Computed values

According to r²SCAN+rVV10, the (001) surface plane of PtGe2Te2Se2 (C2/m) (outermost layer Se, subsurface GeTe) has a cleavage energy of 22.0 meV/Å² and a tensile surface stress averaged over directions of 0.3 N/m. According to r2SCAN, the (10-11) surface plane of InMo6S8 (R-3) (outermost layer S, subsurface MoS) has a work function of 5.3 eV.